According to PBE, CrB-type calcium monosilicide (under 4 GPa pressure) (remark: doubtful) has an average v_F of 3.460 10⁵ m/s.
According to PBEsol, PbSn₂ [Fm3̄m] (at the lattice parameters of PtSn₂) has an average v_F of 12.13 10⁵ m/s.
At the r2SCAN+D3(BJ) level, Pd2CuIn [P-6m2] (on the lattice of Ag2CuIn) shows an average v_F of 6.638 10⁵ m/s.
At the revTPSS level, hexagonal close-packed lanthanum (biaxial ε_∥ = -0.75%, (101̄0) plane) (remark: doubtful) shows an average v_F of 2.977 10⁵ m/s.
At the LDA level, beta-PdCu shows an average v_F of 3.800 10⁵ m/s, a ħω_p (directional average) of 6.096 eV and an orientationally averaged ρλ figure of merit of 8.326 10⁻¹⁶ Ω m².
According to LDA+SOC, AuPd2In [P-3m1] (on the lattice of AuAg2In) (remark: doubtful) has an average v_F of 5.399 10⁵ m/s.
According to LDA, D022 VAl3 [I4/mmm] has an average v_F of 2.147 10⁵ m/s.
According to RPBE+D3, hcp cadmium metal [P6₃/mmc] (biaxial ε_∥ = -1.5%, (101̄0) plane) has an average v_F of 11.90 10⁵ m/s and a ⟨σ_∥⟩ (tension positive) of -0.803 GPa.
At the PBEsol level, AgAl₃ [Pm3̄m] (at the lattice parameters of CuAl₃) (remark: doubtful) shows an average v_F of 12.86 10⁵ m/s.
According to PBE+SOC, L12 YIn₃ (remark: doubtful) has an average v_F of 6.269 10⁵ m/s.
According to PBE, TiS (titanium(II) sulfide) [P6̄m2] has an average v_F of 2.261 10⁵ m/s.
At the LDA level, SbIn [Pm3̄m] (at the lattice parameters of RhIn) shows an average v_F of 16.82 10⁵ m/s.